DFT results

DFT-PBEsol predicts that Cl_S (site 5 of 6) in ZnHg₃Cd₂S₆ (P3m1, trigonal) (1 in 24) has a theoretical gap between filled and empty levels of 0.000 eV.
DFT-PBEsol predicts that Pb_Ga (site 1 of 2) in AlGaInP₃ (Pm, monoclinic) (1 in 4) has a theoretical gap between filled and empty levels of 0.000 eV.
DFT (LDA) predicts that Se_F (2-fold site) in a sheet of PtOF₂ (1 in 16) has a theoretical gap between filled and empty levels of 0.000 eV.
rVV10 gives P_Se (site 4 of 4) in Ga₅In₃Te₄Se₄ (Pm, monoclinic) (1 in 8) a theoretical gap between filled and empty levels of 0.000 eV.
hybrid DFT (HSE06) gives Pᵢ⁰ in AlIn₆PAs₆ (Imm2, orthorhombic) (28-atom cell) a theoretical gap between filled and empty levels of 0.000 eV.
DFT (r2SCAN) predicts that Bi_Si in silicon (Ia3̄, cubic) (1 in 64) has a theoretical gap between filled and empty levels of 0.000 eV.
hybrid DFT (HSE06) gives a neutral Al vacancy (site 2 of 2) in In3AlNP3 (R3m) (48-atom cell) a theoretical gap between filled and empty levels of 0.000 eV.
DFT (LDA) gives Sb_Sn in Pt₂SnS₄Se₂ (P3m1, trigonal) (1 in 4) a theoretical gap between filled and empty levels of 0.000 eV.
hybrid DFT (HSE06) gives Hg_Sb in alpha-cesium antimony chloride (P3̄m1, trigonal) (1 in 4) (remark: doubtful: the k-mesh, or the interpolation on it, may be too coarse) a theoretical gap between filled and empty levels of 0.170 eV, a net spin moment of the cell of 1 μB and a largest spin moment on one atom of 0.183 μB.
HLE16 gives Se_I (2-fold site) in polonium tetraiodide (P1̄, triclinic) (1 in 24) a theoretical gap between filled and empty levels of 0.822 eV.
hybrid DFT (HSE06) gives Mo_Ti in Al₂Ti₆O (Fm3̄m, cubic) (1 in 24) a theoretical gap between filled and empty levels of 0.000 eV.
r2SCAN0 gives CoNaCs₂F₆ (R3̄m, rhombohedral) a theoretical gap between filled and empty levels of 5.274 eV and a largest spin moment on one atom of 3.385 μB.
DD-RSH-CAM gives Pt substituting for Na in RbNaS (P4/nmm) (1 in 8) a theoretical gap between filled and empty levels of 2.927 eV, a net spin moment of the cell of 1 μB and a largest spin moment on one atom of 0.643 μB.
evGW0@PBEsol predicts that Vac_Te⁰ (3-fold site) in BiTeO₄ (Cc, monoclinic) (24-atom cell) has a theoretical gap between filled and empty levels of 1.441 eV.
r2SCAN50 predicts that Ca_Nb in zeta-niobium pentoxide (1 in 8) has a theoretical gap between filled and empty levels of 5.880 eV, a net spin moment of the cell of 3 μB and a largest spin moment on one atom of 0.970 μB.
DFT (r2SCAN) gives kesterite CZTSe (I4̄, tetragonal) a theoretical gap between filled and empty levels of 0.079 eV.
DFT-PBEsol gives Bi substituting for Te (site 2 of 2) in Ge7S2Se3Te2 (Cm) (1 in 6) (remark: doubtful: it relaxed to a cell whose proportions differ from the given one's by over 8%) a theoretical gap between filled and empty levels of 0.000 eV.
r2SCAN+D3(BJ) predicts that a neutral Te interstitial in Mo2S3Te (P2/m) (24-atom cell) (remark: doubtful: the cell, or its vacuum, may be too small for this result) has a theoretical gap between filled and empty levels of 0.000 eV.
vdW-DF-cx gives Ge_Sb (site 3 of 3) in Sb₂Se (P3̄m1, trigonal) (1 in 24) a theoretical gap between filled and empty levels of 0.000 eV.
HLE17 gives P substituting for N (next to 6 Al) in In3GaAl4N8 (R-3m) (12.5% P) a theoretical gap between filled and empty levels of 0.000 eV.
hybrid DFT (HSE06) gives Hg₃Cd₂Se₂Te₃ (Cm, monoclinic) a theoretical gap between filled and empty levels of 0.084 eV.
SG4 gives Br_S (site 1 of 2) in ordered PbS₀.₆Se₀.₄ (C2/m, monoclinic) (1 in 9) a theoretical gap between filled and empty levels of 0.000 eV.
EV93 gives a neutral Sb vacancy (site 1 of 2) in VSb2Se4 (C2/m) (28-atom cell) a theoretical gap between filled and empty levels of 0.000 eV.
HISS gives Ge_N in Sc₄N₂Se₃ (C2/m, monoclinic) (1 in 6) a theoretical gap between filled and empty levels of 0.919 eV, a net spin moment of the cell of 1 μB and a largest spin moment on one atom of 0.307 μB.